Calculated properties

| crystal | case | functional | mean net Bader charge of Y [e] | mean net Bader charge of Zr [e] | mean net Bader charge of O [e] |
|---|---|---|---|---|---|
| tetragonal ZrO2 (P42/nmc) in which yttrium takes 6.25% of the metal sites by successively filling neighboring metal planes normal to the polar phase's c axis and is compensated by vacancies at 1.56% of the oxygen positions | supercell of Zr30Y2O63, σij = 0 for all components | r2SCAN+rVV10 | 2.26 | 2.69 | -1.35 |